First-principles data

| crystal | case | functional | remark | computed smallest direct gap [eV] |
|---|---|---|---|---|
| WS2 | 2D sheet | PBE+D3(BJ) | - | 1.920 |
| WSeTe | 2D sheet, two layers, parallel, Te over Se | DFT (LDA) | - | 0.955 |
| PbSe | 2D sheet, two layers, parallel, Pb over Se | DFT-HSE06 | - | 1.028 |
| BiSbSTe2 | 2D sheet, two layers, parallel, Te over Te | PBE+D3 | - | 0.830 |
| SnSe2 | 2D sheet | HSE06@PBE | - | 1.821 |
| GeSb2Te4 | 2D sheet, two layers, turned 180°, Te over Sb | TPSS | doubtful: the gap is so narrow that the bands may be crossed or inverted | 0.061 |
| CdInAlS4 | 2D sheet | HSE06@PBE | - | 2.048 |
| Ga2SeS | sheet, two layers, parallel, Se over S | DFT-r2SCAN | - | 2.334 |
| SnS2 | 2D sheet, two layers, turned 180°, S over S | PBEsol+D3(BJ) | - | 1.713 |
| BiSbSe2Te | 2D sheet | DFT-PBEsol | - | 1.200 |
| GaS | 2D sheet, two layers, parallel, S over Ga | HSE06@PBE | - | 3.112 |
| InTe | 2D sheet, two layers, parallel, Te over a hollow | HSE03 | - | 1.495 |
| WSe2 | sheet, two layers, parallel, Se over W | DFT-PBE | - | 1.638 |
| PbI2 | sheet, two layers, parallel, I over a deeper I | PBE+D3(BJ) | - | 2.455 |
| InGaS2 | 2D sheet, two layers, parallel, S over a hollow | HSE06@PBE | - | 2.317 |
| Sb2SeTe2 | 2D sheet, two layers, turned 180°, Se over Te | PBE+D3(BJ) | - | 0.415 |